First-principles data

1. ZB GaN containing 8.33% calcium and 8.33% titanium (cation basis), stress-free, one quasi-random Ga40Ca4Ti4N48 cell: DFT-PBEsol (remark: not checked against measurements) cell length a 4.562 Å